Computed values

We ran r2SCAN+rVV10 on the reaction In (adatom) + Ga (top layer) → In (top layer) + Ga (adatom) (incorporation of an adatom) on bare GaSb(110) (1.58 nm² cell) and found that its Bader charge of In in the topmost layer is 0.47 e. When a top In atom (originally bonded to 6 F) carrying 3 OiPr (the surface has 3 F fewer) on InF$_3$ (01-12) (1.17 nm² cell) is calculated with r2SCAN+rVV10 (remark: a state may be metastable), the net Bader charge on the In atom is 2.12 e, the total Bader charge of the ligands is -1.79 e, the outward displacement of the In atom is 0.31 Å, the shortest bond distance from the In atom to the surface is 2.09 Å and the number of surface atoms still bonded to the In atom is 3.